Simulation summary

HSE06 run on non-crystalline Al2O3 layer over a non-crystalline InGaZn4O7 underlayer, Zn atom (bonded to 1 N at 1.90 Å and 3 O at 1.96 to 2.18 Å; bonded to the added N; 0.1 Å into the amorphous Al2O3 from the interface) at an O vacancy with 2 N in place of 2 O beside it (charge 0; 0.7 Å into the amorphous Al2O3 from the interface) in a stack (remark: one small model of the interface; includes a wider rearrangement of the stack; atoms move off their sites) finished: q_Zn (IAO, ground state) = 1.49 e